Relaxed structures from a DFT study of Mn on Ge's site at the 90° Shockley partial in Ge (Fd-3m)

They can include metastable forms and reference structures, such as a clean host or a free molecule. Learned potentials proposed many of the starting structures, and made any amorphous part.

The defect in the dipole's cell (Ge575Mn, charge +1, net moment 4 μB), relaxed in r2SCAN:
576
Lattice="19.6666 -19.7399 -0.006 21.9507 19.7399 -0.0039 0 0 16.0607" pbc="T T T"
Ge 17.239 -16.061 0.048
Ge 17.155 -13.588 0.022
Ge 24.102 -13.563 0.036
Ge 19.473 -12.761 0.023
Ge 26.372 -12.694 0.033
Ge 12.452 -10.295 0.02
Ge 7.806 -6.947 0.046
Ge 10.137 -6.045 0.042
Ge 36.993 0.351 -0.008
Ge 36.862 2.844 0.026
Ge 32.072 3.516 0.036
Ge 34.393 6.938 0.024
Ge 27.422 9.454 -0.002
Ge 22.755 10.276 -0.006
Ge 29.759 10.289 0.026
Ge 15.836 12.691 0.042
Ge 22.72 12.742 0.028
Ge 18.104 13.553 0.031
Ge 25.032 13.562 0.037
Ge 21.931 -16.862 0.079
Ge 10.127 -3.522 0.065
Ge 5.282 -2.873 0.101
Ge 33.146 -2.915 0.134
Ge 39.459 -0.432 0.062
Ge 9.043 3.026 0.115
Ge 4.538 3.721 0.091
Ge 32.057 6.043 0.05
Ge 18.002 16.008 0.073
Ge 24.925 16.025 0.073
Ge 20.265 16.861 0.063
Ge 2.582 0.415 0.17
Ge 4.939 -0.413 0.252
Ge 9.494 0.649 0.54
Ge 32.458 -0.562 0.683
Ge 11.869 0.664 1.492
Ge 30.195 -0.705 1.673
Ge 16.453 -0.418 1.774
Ge 18.813 0.405 1.843
Ge 27.506 -6.216 1.943
Ge 27.546 -3.788 1.922
Ge 20.772 -3.707 1.919
Ge 13.734 -3.634 1.899
Ge 29.841 -3.089 1.924
Ge 16.136 -2.869 1.899
Ge 23.1 -2.868 1.919
Ge 23.357 -0.409 1.882
Ge 25.69 0.428 1.86
Ge 19.107 2.859 1.903
Ge 26.063 2.874 1.931
Ge 12.311 3.046 1.867
Ge 21.439 3.698 1.916
Ge 28.462 3.652 1.939
Ge 14.623 3.751 1.885
Ge 14.682 6.193 1.931
Ge 10.123 7.099 1.947
Ge 13.656 -13.602 2.036
Ge 20.644 -13.579 2.036
Ge 15.981 -12.76 2.028
Ge 22.941 -12.75 2.035
Ge 15.964 -10.283 1.998
Ge 22.904 -10.293 1.996
Ge 29.777 -10.227 1.951
Ge 18.293 -9.466 1.991
Ge 25.195 -9.455 1.991
Ge 11.289 -9.428 2.031
Ge 32.088 -7.094 1.959
Ge 18.331 -6.997 1.955
Ge 25.211 -7.013 1.959
Ge 11.307 -6.918 2.037
Ge 20.659 -6.173 1.952
Ge 34.355 -6.235 2.042
Ge 13.665 -6.12 1.954
Ge 28.54 6.132 1.982
Ge 21.554 6.164 1.954
Ge 30.899 6.929 2.042
Ge 16.985 6.99 1.952
Ge 23.883 6.99 1.962
Ge 17.006 9.438 1.993
Ge 30.918 9.435 2.04
Ge 23.919 9.458 1.997
Ge 12.436 10.232 1.961
Ge 19.299 10.274 1.996
Ge 26.247 10.277 2.009
Ge 19.258 12.734 2.031
Ge 26.223 12.751 2.039
Ge 21.549 13.569 2.035
Ge 18.445 -16.865 2.06
Ge 20.747 -16.04 2.071
Ge 6.597 -6.148 2.058
Ge 34.278 -3.797 2.095
Ge 6.517 -3.673 2.092
Ge 36.509 -2.895 2.079
Ge 8.836 -2.771 2.11
Ge 1.41 -0.426 2.135
Ge 40.638 0.4 2.076
Ge 33.349 2.771 2.104
Ge 5.691 2.893 2.107
Ge 35.674 3.659 2.052
Ge 7.914 3.822 2.11
Ge 7.851 6.253 2.052
Ge 21.436 16.033 2.068
Ge 23.73 16.854 2.081
Ge 36.073 -0.446 2.167
Ge 6.062 0.441 2.274
Ge 8.438 -0.329 2.475
Ge 33.705 0.332 2.528
Ge 12.935 -0.315 3.576
Ge 29.223 0.314 3.709
Ge 26.843 -0.422 3.823
Ge 15.333 0.42 3.758
Ge 30.94 -3.926 3.94
Ge 17.283 -3.704 3.917
Ge 24.211 -3.695 3.934
Ge 19.64 -2.882 3.923
Ge 26.524 -2.874 3.921
Ge 12.565 -2.765 3.898
Ge 19.916 -0.424 3.872
Ge 22.259 0.423 3.892
Ge 29.635 2.77 3.931
Ge 15.674 2.869 3.887
Ge 22.565 2.878 3.93
Ge 17.993 3.686 3.912
Ge 24.922 3.708 3.939
Ge 11.261 3.93 3.899
Ge 11.265 6.332 3.943
Ge 13.582 7.032 3.945
Ge 17.174 -13.567 4.04
Ge 24.1 -13.565 4.049
Ge 19.488 -12.748 4.039
Ge 26.37 -12.696 4.047
Ge 12.453 -10.29 4.036
Ge 19.457 -10.282 4.004
Ge 26.338 -10.261 4.004
Ge 14.792 -9.457 4.003
Ge 21.768 -9.456 3.999
Ge 28.63 -9.449 3.962
Ge 14.825 -6.971 3.967
Ge 21.801 -6.992 3.966
Ge 28.631 -7.031 3.953
Ge 30.948 -6.326 3.958
Ge 17.177 -6.173 3.958
Ge 24.11 -6.157 3.962
Ge 18.1 6.147 3.954
Ge 25.033 6.175 3.974
Ge 34.403 6.944 4.042
Ge 20.411 6.983 3.963
Ge 27.384 6.98 3.988
Ge 20.446 9.446 3.997
Ge 13.583 9.452 3.969
Ge 27.419 9.462 4.018
Ge 15.874 10.265 4.001
Ge 22.755 10.277 4.005
Ge 29.757 10.296 4.045
Ge 15.837 12.705 4.046
Ge 22.722 12.743 4.035
Ge 18.11 13.563 4.041
Ge 25.034 13.564 4.047
Ge 21.927 -16.861 4.083
Ge 17.278 -16.031 4.069
Ge 7.805 -6.942 4.064
Ge 10.137 -6.044 4.057
Ge 10.127 -3.521 4.08
Ge 33.162 -3.009 4.131
Ge 5.286 -2.869 4.107
Ge 39.601 -0.418 4.137
Ge 2.571 0.414 4.142
Ge 37.236 0.409 4.139
Ge 36.916 2.875 4.068
Ge 9.042 3.027 4.13
Ge 32.08 3.526 4.084
Ge 4.536 3.719 4.101
Ge 32.067 6.048 4.06
Ge 18.003 16.021 4.08
Ge 24.93 16.028 4.08
Ge 20.277 16.86 4.086
Ge 4.932 -0.411 4.24
Ge 32.714 -0.638 4.625
Ge 9.493 0.649 4.555
Ge 11.866 0.665 5.508
Ge 30.347 -0.651 5.609
Ge 16.449 -0.418 5.797
Ge 20.777 -3.702 5.937
Ge 27.593 -3.747 5.932
Ge 13.733 -3.633 5.916
Ge 29.905 -3.037 5.929
Ge 16.134 -2.869 5.917
Ge 23.108 -2.863 5.938
Ge 23.403 -0.407 5.888
Ge 18.807 0.407 5.872
Ge 25.761 0.419 5.855
Ge 19.103 2.861 5.923
Ge 26.081 2.871 5.94
Ge 12.309 3.046 5.883
Ge 28.483 3.642 5.947
Ge 21.435 3.7 5.938
Ge 14.622 3.753 5.902
Ge 15.993 -12.75 6.045
Ge 15.97 -10.275 6.015
Ge 22.918 -10.277 6.012
Ge 29.779 -10.227 5.967
Ge 18.299 -9.46 6.007
Ge 11.291 -9.425 6.047
Ge 25.21 -9.437 6.007
Ge 32.092 -7.09 5.974
Ge 18.335 -6.992 5.972
Ge 25.233 -6.99 5.974
Ge 20.664 -6.168 5.969
Ge 27.533 -6.186 5.957
Ge 13.665 -6.119 5.97
Ge 28.548 6.126 5.989
Ge 14.682 6.194 5.95
Ge 21.551 6.164 5.971
Ge 16.986 6.99 5.963
Ge 23.878 6.994 5.982
Ge 10.123 7.099 5.962
Ge 17.01 9.437 6.001
Ge 23.916 9.462 6.014
Ge 12.438 10.236 5.976
Ge 19.303 10.274 6.006
Ge 26.243 10.282 6.026
Ge 19.269 12.732 6.036
Ge 21.563 13.561 6.047
Ge 18.483 -16.847 6.08
Ge 20.776 -16.022 6.088
Ge 13.667 -13.588 6.057
Ge 20.662 -13.562 6.052
Ge 22.957 -12.736 6.051
Ge 11.307 -6.915 6.053
Ge 34.368 -6.246 6.059
Ge 6.592 -6.139 6.072
Ge 34.302 -3.811 6.118
Ge 6.514 -3.665 6.106
Ge 36.533 -2.893 6.094
Ge 8.833 -2.769 6.123
Ge 40.787 0.43 6.104
Ge 33.384 2.769 6.127
Ge 5.685 2.893 6.12
Ge 35.703 3.676 6.075
Ge 7.91 3.821 6.124
Ge 7.85 6.253 6.067
Ge 30.907 6.924 6.056
Ge 30.921 9.434 6.053
Ge 26.221 12.756 6.054
Ge 21.457 16.021 6.077
Ge 23.749 16.852 6.094
Ge 1.501 -0.42 6.155
Ge 36.176 -0.433 6.205
Ge 6.046 0.439 6.28
Ge 8.428 -0.327 6.484
Ge 33.799 0.331 6.539
Ge 12.927 -0.315 7.593
Ge 29.33 0.327 7.707
Ge 26.921 -0.412 7.828
Ge 15.323 0.421 7.774
Ge 17.287 -3.7 7.933
Ge 24.236 -3.683 7.947
Ge 19.647 -2.878 7.94
Ge 26.557 -2.858 7.935
Ge 12.561 -2.765 7.913
Ge 19.943 -0.421 7.885
Ge 22.302 0.42 7.905
Ge 29.666 2.784 7.947
Ge 15.671 2.867 7.903
Ge 22.576 2.878 7.944
Ge 17.988 3.691 7.929
Ge 11.258 3.931 7.915
Ge 19.468 -10.27 8.02
Ge 26.345 -10.253 8.02
Ge 14.797 -9.45 8.019
Ge 21.779 -9.446 8.015
Ge 28.637 -9.438 7.977
Ge 14.828 -6.965 7.983
Ge 21.814 -6.982 7.981
Ge 28.642 -7.018 7.969
Ge 30.959 -6.31 7.972
Ge 17.18 -6.168 7.974
Ge 24.126 -6.144 7.978
Ge 30.966 -3.907 7.957
Ge 24.935 3.7 7.952
Ge 18.097 6.153 7.972
Ge 25.037 6.17 7.986
Ge 11.264 6.334 7.96
Ge 13.579 7.04 7.963
Ge 20.409 6.984 7.978
Ge 27.388 6.971 8
Ge 20.446 9.445 8.011
Ge 13.582 9.463 7.99
Ge 27.42 9.458 8.03
Ge 15.882 10.253 8.013
Ge 22.755 10.277 8.024
Ge 18.128 13.551 8.048
Ge 21.937 -16.855 8.107
Ge 17.307 -16.013 8.086
Ge 17.193 -13.551 8.057
Ge 24.106 -13.558 8.066
Ge 19.504 -12.734 8.055
Ge 26.376 -12.689 8.063
Ge 12.458 -10.282 8.052
Ge 7.801 -6.937 8.074
Ge 10.135 -6.04 8.071
Ge 10.123 -3.518 8.095
Ge 5.287 -2.869 8.128
Ge 39.721 -0.414 8.116
Ge 37.413 0.441 8.092
Ge 36.955 2.887 8.081
Ge 9.038 3.028 8.145
Ge 32.112 3.532 8.102
Ge 4.543 3.726 8.12
Ge 32.082 6.056 8.074
Ge 34.415 6.955 8.061
Ge 29.754 10.303 8.053
Ge 15.858 12.686 8.054
Ge 22.725 12.741 8.055
Ge 25.035 13.564 8.067
Ge 18.035 16.005 8.081
Ge 24.932 16.028 8.101
Ge 20.305 16.854 8.088
Ge 33.2 -3.028 8.157
Ge 2.603 0.422 8.182
Ge 4.95 -0.408 8.271
Ge 32.787 -0.653 8.643
Ge 9.48 0.649 8.57
Ge 11.857 0.663 9.523
Ge 30.429 -0.62 9.651
Ge 16.448 -0.417 9.804
Ge 13.732 -3.632 9.93
Ge 29.934 -2.999 9.942
Ge 16.133 -2.868 9.93
Ge 23.452 -0.405 9.906
Ge 18.807 0.408 9.874
Ge 25.835 0.414 9.881
Ge 19.105 2.863 9.934
Ge 12.306 3.044 9.898
Ge 21.438 3.702 9.948
Ge 14.619 3.75 9.916
Ge 15.978 -10.266 10.031
Ge 22.924 -10.271 10.029
Ge 29.783 -10.216 9.984
Ge 18.306 -9.452 10.023
Ge 25.217 -9.428 10.023
Ge 32.098 -7.058 9.999
Ge 18.342 -6.985 9.986
Ge 25.246 -6.979 9.991
Ge 20.672 -6.162 9.983
Ge 27.548 -6.169 9.974
Ge 13.665 -6.117 9.985
Ge 20.79 -3.697 9.95
Ge 27.62 -3.729 9.951
Ge 23.126 -2.856 9.951
Ge 26.097 2.87 9.954
Ge 28.497 3.632 9.968
Ge 28.553 6.122 10.003
Ge 14.681 6.192 9.963
Ge 21.552 6.167 9.985
Ge 16.982 6.993 9.983
Ge 23.881 6.992 9.995
Ge 10.125 7.107 9.979
Ge 17.007 9.441 10.024
Ge 23.917 9.459 10.029
Ge 12.437 10.26 9.997
Ge 19.304 10.265 10.02
Ge 26.245 10.278 10.041
Ge 18.483 -16.85 10.105
Ge 20.776 -16.021 10.109
Ge 13.687 -13.576 10.072
Ge 20.664 -13.56 10.071
Ge 16.007 -12.738 10.06
Ge 22.96 -12.731 10.068
Ge 11.291 -9.418 10.06
Ge 11.306 -6.911 10.066
Ge 34.393 -6.267 10.064
Ge 6.594 -6.144 10.09
Ge 34.352 -3.844 10.127
Ge 6.513 -3.669 10.127
Ge 36.571 -2.898 10.079
Ge 8.832 -2.769 10.143
Ge 36.392 -0.416 10.098
Ge 40.787 0.426 10.145
Ge 33.422 2.791 10.141
Ge 5.688 2.896 10.141
Ge 35.73 3.69 10.091
Ge 7.912 3.826 10.143
Ge 7.853 6.259 10.084
Ge 30.901 6.948 10.054
Ge 30.918 9.449 10.057
Ge 19.271 12.719 10.05
Ge 26.221 12.753 10.072
Ge 21.561 13.561 10.066
Ge 21.455 16.021 10.099
Ge 23.746 16.852 10.115
Ge 1.502 -0.418 10.185
Ge 6.049 0.442 10.313
Ge 34.097 0.38 10.377
Ge 8.428 -0.328 10.509
Ge 12.929 -0.315 11.606
Ge 29.462 0.303 11.82
Ge 15.327 0.42 11.786
Ge 17.287 -3.7 11.944
Ge 19.645 -2.878 11.948
Ge 12.562 -2.766 11.929
Ge 19.934 -0.421 11.885
Ge 27 -0.418 11.869
Ge 22.287 0.421 11.895
Ge 15.672 2.867 11.916
Ge 17.991 3.69 11.942
Ge 11.259 3.93 11.93
Ge 19.465 -10.275 12.036
Ge 26.358 -10.235 12.035
Ge 14.796 -9.448 12.033
Ge 21.777 -9.448 12.03
Ge 28.652 -9.407 11.993
Ge 14.828 -6.965 11.997
Ge 21.815 -6.983 11.996
Ge 28.672 -6.976 11.987
Ge 17.18 -6.168 11.987
Ge 30.987 -6.215 11.995
Ge 24.128 -6.143 11.993
Ge 31.015 -3.778 11.997
Ge 24.245 -3.681 11.962
Ge 26.57 -2.855 11.956
Ge 29.689 2.782 11.967
Ge 22.576 2.878 11.953
Ge 24.937 3.7 11.961
Ge 18.099 6.151 11.986
Ge 25.04 6.169 11.999
Ge 11.264 6.332 11.974
Ge 13.58 7.036 11.974
Ge 20.41 6.986 11.995
Ge 27.393 6.968 12.015
Ge 20.444 9.449 12.031
Ge 13.582 9.457 11.999
Ge 27.421 9.454 12.045
Ge 15.875 10.263 12.039
Ge 22.755 10.276 12.039
Ge 21.936 -16.856 12.128
Ge 17.288 -16.027 12.107
Ge 17.183 -13.562 12.075
Ge 24.11 -13.552 12.083
Ge 19.496 -12.741 12.072
Ge 26.381 -12.677 12.079
Ge 12.459 -10.277 12.063
Ge 7.804 -6.944 12.093
Ge 10.135 -6.043 12.088
Ge 10.124 -3.521 12.112
Ge 33.3 -2.963 12.142
Ge 5.283 -2.87 12.148
Ge 36.936 2.858 12.111
Ge 32.103 3.585 12.105
Ge 4.543 3.729 12.139
Ge 32.075 6.086 12.054
Ge 34.41 6.963 12.064
Ge 29.758 10.293 12.072
Ge 15.842 12.7 12.093
Ge 22.721 12.741 12.073
Ge 18.124 13.533 12.058
Ge 25.033 13.564 12.084
Ge 18.025 15.976 12.086
Ge 24.927 16.027 12.121
Ge 20.289 16.846 12.11
Ge 39.696 -0.425 12.154
Ge 2.583 0.418 12.22
Ge 37.375 0.398 12.155
Ge 9.04 3.027 12.162
Ge 4.937 -0.41 12.298
Ge 33.666 -0.566 12.578
Ge 9.487 0.649 12.589
Ge 11.863 0.664 13.539
Ge 16.452 -0.418 13.818
Ge 13.734 -3.633 13.945
Ge 16.135 -2.869 13.944
Ge 30.391 -0.588 13.925
Ge 35.976 -0.58 13.913
Ge 23.408 -0.409 13.894
Ge 18.812 0.407 13.886
Ge 25.77 0.412 13.854
Ge 19.106 2.862 13.947
Ge 12.309 3.045 13.913
Ge 14.622 3.751 13.931
Ge 15.963 -10.284 14.044
Ge 22.919 -10.277 14.043
Ge 29.778 -10.223 13.996
Ge 18.292 -9.465 14.036
Ge 25.212 -9.431 14.038
Ge 32.083 -7.079 14
Ge 18.333 -6.995 14
Ge 25.24 -6.984 14.006
Ge 20.662 -6.17 13.996
Ge 27.541 -6.168 13.993
Ge 13.665 -6.119 14
Ge 20.779 -3.704 13.96
Ge 27.617 -3.728 13.975
Ge 29.924 -2.981 14.009
Ge 23.111 -2.864 13.959
Ge 26.088 2.864 13.963
Ge 28.492 3.626 13.979
Ge 21.438 3.7 13.96
Ge 28.554 6.114 14.018
Ge 14.682 6.192 13.977
Ge 21.553 6.165 14
Ge 16.985 6.991 13.997
Ge 23.882 6.991 14.009
Ge 10.122 7.102 13.991
Ge 17.007 9.438 14.04
Ge 23.917 9.459 14.044
Ge 12.432 10.244 14.001
Ge 19.3 10.275 14.042
Ge 18.469 -16.861 14.121
Ge 20.764 -16.029 14.126
Ge 13.645 -13.609 14.076
Ge 20.657 -13.568 14.086
Ge 15.973 -12.763 14.072
Ge 22.953 -12.737 14.084
Ge 11.29 -9.427 14.076
Ge 11.307 -6.917 14.082
Ge 34.354 -6.248 14.107
Ge 6.594 -6.146 14.106
Ge 6.513 -3.671 14.142
Ge 36.558 -2.961 14.092
Ge 33.325 2.725 14.094
Ge 35.639 3.648 14.084
Ge 7.851 6.255 14.098
Ge 30.912 6.919 14.079
Ge 30.922 9.427 14.079
Ge 26.246 10.277 14.055
Ge 19.26 12.734 14.078
Ge 26.221 12.752 14.087
Ge 21.555 13.561 14.085
Ge 21.441 16.02 14.119
Ge 23.734 16.85 14.135
Ge 34.299 -3.816 14.186
Ge 8.832 -2.771 14.158
Ge 1.464 -0.425 14.224
Ge 40.727 0.411 14.192
Ge 5.688 2.893 14.157
Ge 7.912 3.823 14.157
Ge 6.05 0.44 14.329
Ge 8.431 -0.329 14.525
Mn 32.598 0.393 14.499
Ge 12.934 -0.316 15.62
Ge 29.103 0.313 15.825
Ge 15.332 0.42 15.801
Ge 12.564 -2.766 15.943
Ge 19.933 -0.424 15.901
Ge 26.761 -0.419 15.905
Ge 22.285 0.419 15.911
Ge 15.674 2.867 15.931
Ge 11.261 3.931 15.944
Ge 19.45 -10.292 16.049
Ge 26.34 -10.258 16.05
Ge 14.789 -9.458 16.048
Ge 21.763 -9.463 16.044
Ge 28.632 -9.443 16.007
Ge 14.825 -6.971 16.012
Ge 21.798 -6.998 16.009
Ge 28.635 -7.024 16.001
Ge 30.952 -6.318 16.008
Ge 17.177 -6.173 16.002
Ge 24.106 -6.161 16.006
Ge 30.962 -3.917 16.008
Ge 17.285 -3.703 15.959
Ge 24.209 -3.701 15.975
Ge 19.644 -2.881 15.963
Ge 26.518 -2.875 15.969
Ge 29.616 2.756 16.007
Ge 22.573 2.876 15.967
Ge 17.993 3.688 15.957
Ge 24.932 3.699 15.972
Ge 18.1 6.15 16.001
Ge 25.04 6.168 16.013
Ge 11.264 6.333 15.987
Ge 13.579 7.036 15.987
Ge 20.411 6.985 16.009
Ge 27.392 6.97 16.026
Ge 20.444 9.449 16.046
Ge 13.579 9.457 16.01
Ge 15.873 10.256 16.052
